Mg5Rh2Pd (Pbam)
functional: r²SCAN
electrons per atom (filled shells, Rh 4d): 9.0
band centre from the Fermi level (filled shells, Rh 4d): -2.10 eV
electrons per atom (filled shells, Pd 4d): 9.7
band centre from the Fermi level (filled shells, Pd 4d): -3.57 eV

CrCoNi$_{6}$ (Amm2)
functional: r²SCAN
nearest neighbours (Co–Ni): 2.45 Å
nearest neighbours (Ni–Ni): 2.46 Å
nearest neighbours (Cr–Ni): 2.48 Å

V$_{4}$SiC$_{2}$As (P-6m2)
functional: r²SCAN
plasma frequency: 3.88 eV
rms Fermi velocity: 3.17 ×10⁵ m/s
resistivity times mean free path: 12.3 ×10⁻¹⁶ Ω m²
lowest plasma frequency: 3.81 eV
highest plasma frequency: 4.01 eV
resistivity times mean free path along best axis: 12.1 ×10⁻¹⁶ Ω m²

NaCu$_{4}$As$_{2}$ (R-3m)
functional: r²SCAN
interband ε2 (3 eV): 13
interband ε2 (5 eV): 7.2